r²SCANh gives Al₇W₈TcO₃₂ [Cm, monoclinic] a formation energy from the elements of -2.59 eV/atom.

DFT (r2SCAN) predicts that Er₂Rh₂Th₂HfO₁₂ [C2/m, monoclinic] has a formation energy from the elements of -3.14 eV/atom.

DFT (r2SCAN) predicts that Zr₃Tc [Immm, orthorhombic] has a formation energy from the elements of -0.23 eV/atom.

DFT (r2SCAN) gives Ti₅Si₂C₃ MAX phase a formation energy from the elements of -0.90 eV/atom.

r²SCAN+U predicts that VW₁₂Mo₁₁O₄₈ [Cmmm, orthorhombic] has a formation energy from the elements of -2.13 eV/atom.

HSEsol predicts that CrCu₃Si₈P₁₂ [P1, triclinic] has a formation energy from the elements of -0.25 eV/atom.

DFT (r2SCAN) gives PtGaO₄ [Cmmm, orthorhombic] a formation energy from the elements of -1.13 eV/atom.

HSEsol predicts that Cs12YHg12Sb11Se36 [Cm] (no spin) has a formation energy from the elements of -0.69 eV/atom.

DFT (r2SCAN) gives beta-W-type Nb₃In a formation energy from the elements of -0.05 eV/atom.

DFT (r2SCAN) predicts that CrNiB [Cmcm, orthorhombic] (no spin) has a formation energy from the elements of -0.20 eV/atom.

r²SCAN+rVV10 predicts that AgZn2O(BO3) [P21/c] has a formation energy from the elements of -1.61 eV/atom.

DFT (r2SCAN) gives TbNi₂Sb₂ [P4/nmm, tetragonal] a formation energy from the elements of -0.61 eV/atom.